First-principles data

According to r²SCAN, Ba3Cu2O6 in I4/mmm (remark: doubtful: it includes the strain energy of another functional's geometry) has a formation enthalpy of -1.89 eV per atom. According to PBEsol, neutral Ne_i in Na2NbO4Tl in I-42m (32-atom supercell) has an optical transition energy (median) of 6.847 eV. At the r²SCAN level, neutral V_Rh (site 2 of 4) in kingstonite (Rh3S4) in C2/m (42-atom host supercell, S-rich regime) shows a defect formation energy of 1.89 eV. At the r²SCAN level, Li2Ga2SeTe3 in C2 shows a polycrystalline transverse sound velocity of 1.861 km/s and a Debye temperature ΘD from the average sound velocity of 203.0 K. At the r2SCAN+SOC level, the InPtSr (001) surface in P2_13 (14.0 Å slab) (remark: doubtful: it includes the strain energy of another functional's geometry) shows an E_surf of 0.81 J m⁻². According to r2SCAN+SOC, the Hf2N (10-10) surface in P-3m1 (13.9 Å slab) (remark: doubtful: it includes the strain energy of another functional's geometry) has an E_surf of 2.78 J m⁻². According to PET-OMAD-S (machine-learned potential), ordered Si4Sn2.5Ge0.5C in Amm2 has a V/N of 20.9 Å3/atom. According to PBEsol, the ordered In0.4Al0.6P0.2As0.8 (010) surface in Cm (6.1 Å slab) has an ionization energy of 5.27 eV. At the r²SCAN level, Ta_Nb (4-fold site) in Nb3S in C2 (substituted fraction x = 1/24) shows a substitutional energy of 0.37 eV. According to r²SCAN, Ga substituting for Sn (site 2 of 8) in Sn8Ge3Si5 in Pm (1 in 16) has a lattice constant a of 8.536 Å, a b-axis lattice constant of 4.184 Å, a unit-cell parameter c of 12.86 Å, an average of the 4 shortest interatomic distances from the doping site of 2.572 Å and a relative change in mean atomic volume of -1.579 %. At the mBJ level, orthorhombic S3Sb2 shows a calculated widest band gap in the vicinity of the Fermi level of 1.725 eV and a calculated occupied-unoccupied gap of 1.725 eV. Measurements on S3Sb2 (Pnma) find a band gap of 1.7 eV (antimonite). According to WC, Pd substituting for Au (next to 6 Al) in Sr2Au5Al5 in Pmmm (1 in 10) (remark: doubtful: it includes the strain energy of another functional's geometry) has a substitutional energy of -0.39 eV. At the MS-PBEl level, a neutral In vacancy in Hf3Ti2In3 in P63/mcm (32-atom cell) shows a density of electronic states g(E) within roughly 0.4 eV on either side of the Fermi level of 1.074 states/eV per atom. According to r²SCAN, the Hf2NiZr (110) surface in P4/mmm (6.7 Å slab) has a mean nearest-neighbour (NN) spacing of 2.739 Å, a vertical distance between the film's topmost and bottommost nuclei of 4.388 Å and a min. internuclear distance of 2.611 Å. At the PBEsol+DMFT level, the Co5Rh4 (110) surface in I4/mmm (10.8 Å slab) shows a maximum long-time d-shell magnetic moment in the paramagnetic phase of 1.310 μ_B, a largest instantaneous d-shell moment m_inst of 1.815 μ_B and a QP mass enhancement of 2.306. At the BEEF-vdW level, the Ga3Re (100) surface in P4_2/mnm (16.2 Å slab) shows a work function of 4.50 eV. According to HSE06, the (11-20) surface of Zr2N2S in P-3m1 (5.4 Å film) has a calculated Eg^dir of 1.718 eV. At the PBEsol level, In3SSe5Y3 in Cm shows a ρ of 5.336 g/cm^3, a mean nearest-neighbour (NN) spacing of 2.868 Å, a lattice constant a of 6.970 Å, a b-axis lattice constant of 12.07 Å, a unit-cell parameter c of 8.027 Å and a ∠(a, c) of the conventional cell of 106.8 deg. According to HSE06, CuIn2Pt9 in P4/mmm has a density of electronic states g(E) within roughly 0.4 eV on either side of the Fermi level of 0.608 states/eV per atom. At the r²SCAN level, Ni_Ag in AgHgRbSe2 in C2/m (substituted fraction x = 1/6) (remark: doubtful: the moment doesn't fit the electron count, so bands are partly filled on this k-mesh) shows a calculated widest band gap in the vicinity of the Fermi level of 0.312 eV and a calculated occupied-unoccupied gap of 0.000 eV. According to HSE03, a (010) film of TiRu3Al2 (about 13 Å thick ({110} on the underlying cubic axes), with Ga for the outermost Al) has a density of electronic states g(E) within roughly 0.2 eV on either side of the Fermi level of 0.548 states/eV per atom. According to r2SCAN+rVV10, neutral Co_i in Co2NbTe3 in P2_1/m (24-atom cell, chemical potentials of the pure elements) has a defect formation energy of 0.39 eV. According to HSE06, In_Nb in Nb3Te4 in P6_3/m (substituted fraction x = 1/18) has a density of electronic states g(E) within roughly 0.4 eV on either side of the Fermi level of 0.240 states/eV per atom. At the r²SCAN level, SiTi2 in I4/mcm shows a lattice constant a of 6.139 Å, a unit-cell parameter c of 4.920 Å, a ρ of 4.435 g/cm^3, a mean nearest-neighbour (NN) spacing of 2.574 Å and an avg. distance from Ti to its 15 NNs of 2.980 Å.